Formula & Symmetry & System & Functional & Remark & Result \\
\hline
Ca3GaAs3 & No. 62 & at 300 kelvin & r2SCAN meta-GGA & - & κL,a 1.5 W/m·K; lattice thermal conductivity along the b axis 3.1 W/m·K; lattice thermal conductivity κl in the c direction 1.3 W/m·K \\
NiVO4 & No. 12 & - & r2SCAN+U & - & √⟨u²⟩ per Cartesian component for Ni at 298 K 0.063 Å; √⟨u²⟩ per Cartesian component for V at 298 K 0.066 Å; √⟨u²⟩ per Cartesian component for O at 298 K 0.089 Å \\
CsAu3S2 & No. 164 & - & r2SCAN + spin-orbit coupling & - & undoped electrical conductivity over relaxation time along the a axis at 900 K 5.1e-05 ×10¹⁸ per Ω m s; σcc/τ at zero doping and T = 900 K 2.5e-05 ×10¹⁸ per Ω m s \\
Li2CuSb & No. 216 & at 300 kelvin & r2SCAN meta-GGA & - & percentage ratio of third-order to harmonic forces under classical thermal sampling 26; four-phonon scattering as a percentage of all scattering of heat-carrying phonons 26; wave-like tunneling share of κL in percent 6 \\
SrGeS2 & Pm & - & r2SCAN meta-GGA & without LO-TO splitting & highest optical phonon frequency at Γ 347 cm-1 \\
SrH4P2O6 & P-1 & - & HSE06 hybrid DFT & - & ε∞ 2.46; RI 1.57; optical birefringence 0.061; R (below Eg) 0.049; clamped-ion polarisability 11.4 Å³ per formula unit \\
RhOF & No. 59 & at 300 kelvin & r2SCAN+rVV10 & - & 50% thermal conductivity accumulation frequency 125 cm-1; 90% thermal conductivity accumulation frequency 218 cm-1 \\
Sr4SnS5 & No. 79 & - & r2SCAN+rVV10 and r2SCAN & signs depend on the cell's orientation & piezoelectric stress coefficient e14 0.12 C m⁻²; piezoelectric stress coefficient e15 -0.10 C m⁻²; piezoelectric stress coefficient e31 -0.04 C m⁻²; piezoelectric stress coefficient e33 -0.18 C m⁻² \\
Mg2CdZnO4 & No. 121 & CB electrons & r2SCAN + spin-orbit coupling & - & 600 K Seebeck coefficient when doped to 1e+18 carriers per cubic centimeter -421 uV/K; 600 K Seebeck coefficient when doped to 1e+19 carriers per cubic centimeter -229 uV/K; 600 K Seebeck coefficient when doped to 1e+20 carriers per cubic centimeter -80 uV/K \\
orthorhombic perovskite SrTcO3 & No. 62 & at 600 kelvin & r2SCAN meta-GGA & - & lattice thermal conductivity 2.7 W/m·K; κ_lat without phonon-isotope scattering 2.7 W/m·K; lattice thermal conductivity at a grain size of 100 nm 2.4 W/m·K; lattice thermal diffusivity (D_lat) 0.87 mm²/s; volumetric heat capacity at constant volume 3.14 MJ/(m³ K); Cv-weighted anharmonic phonon linewidth as % of frequency 5.2 \\
LaCoB3O7 & No. 67 & at 600 kelvin & r2SCAN+U & - & lattice contribution to the thermal conductivity along a within one grain of size 100 nm 4.9 W/m·K; grain-interior phonon thermal conductivity parallel to b at 100 nm grain size 5.6 W/m·K; intragranular κ_lat along the c axis (grain size 100 nm) 3.2 W/m·K \\
AlCrS3 & Cmc21 & - & r2SCAN+rVV10 and PBEsol+U & signs depend on the cell's orientation & piezoelectric stress coefficient e15 -0.16 C m⁻²; piezoelectric stress coefficient e24 -0.10 C m⁻²; piezoelectric stress coefficient e31 0.00 C m⁻²; piezoelectric stress coefficient e32 -0.05 C m⁻²; piezoelectric stress coefficient e33 0.11 C m⁻² \\
LiN3·H2O & No. 193 & - & r2SCAN meta-GGA & has imaginary modes & most imaginary phonon frequency -47 cm-1; ω_max 3576 cm-1; ωLO,max at Γ 3576 cm-1 \\
pyrochlore Mn2In2O7 & - & at 300 kelvin & r2SCAN+U & - & 50% thermal conductivity accumulation frequency 72 cm-1; 90% thermal conductivity accumulation frequency 380 cm-1 \\
Ca2Zn2P3 & No. 12 & CB electrons & r2SCAN + spin-orbit coupling & The undoped crystal's own electrons and holes change the coefficient by 10 μV/K or more up to 10¹⁸ per cm³ at 600 K and up to 10¹⁹ at 900 K, and the second set's often at heavier doping and lower temperature too. Those values hang on the gap, and on giving electrons and holes the same relaxation time. r2SCAN usually makes a gap too narrow. HSE06 gives these bands a gap of 0.98 eV & maximum power factor per unit relaxation time (PF/τ) at room temperature 9.6 ×10¹⁰ W/(m K² s); maximum power factor per unit relaxation time (PF/τ) at 600 K 19 ×10¹⁰ W/(m K² s); maximum power factor per unit relaxation time (PF/τ) at 900 K 25 ×10¹⁰ W/(m K² s) \\
orthorhombic BiB3O6 & - & at 600 kelvin & r2SCAN meta-GGA & - & median mean free path of heat carriers 3.0 nm; median phonon group velocity (heat-carrying modes) 2.2 km/s; median relaxation time τ of the heat carriers 1.2 ps \\